the gas-phase abstraction Pt(CH3)2(CO)2 + CH3 → Pt(CH2)(CH3)(CO)2 + CH4 by ωB97X-D3(BJ) → C–H bond distance (reacting bond, first reactant) 1.10 Å, first-reactant Mayer bond order for the C–H bond that undergoes reaction 0.95, first reactant's Hirshfeld charge on platinum 0.27 e, Hirshfeld (stockholder) charge on the carbon atom at the site of reaction in the first reactant -0.26 e